Task: estimate the hybrid DFT (HSE06) result for substitutional Ca on the In site (Ca(In)) in cubic In2O3 (charge 0, spin 1/2, on the In site with 6 O at a mean 2.18 Å, about C1 symmetry, nucleus: In with 6 O at 2.12 to 2.24 Å, 2.23 Å from the atom with the most spin) (remark: a lower, rearranged state exists; the isotropic part lacks core polarization).
Answer: ¹¹⁵In HFC tensor principal value closest to zero -66.0 MHz, principal ¹¹⁵In hyperfine coupling constant of intermediate magnitude -68.0 MHz and principal ¹¹⁵In hyperfine coupling constant of largest magnitude -75.5 MHz

Task: estimate the hybrid DFT (HSE06) result for a Zn–Al defect pair (Zn(Ga)–Al(Ga)) in ZnGaInO4 (P2/m) (Ga and Zn ordered in rows, charge 0, spin 1/2, about Cs symmetry, nucleus: In with 6 O at 2.15 to 2.23 Å, 4.42 Å from the atom with the most spin, mean of 2 alike) (remark: the isotropic part lacks core polarization).
Answer: ¹¹⁵In HFC tensor principal value closest to zero -13.6 MHz, principal ¹¹⁵In hyperfine coupling constant of intermediate magnitude -15.3 MHz and principal ¹¹⁵In hyperfine coupling constant of largest magnitude -15.5 MHz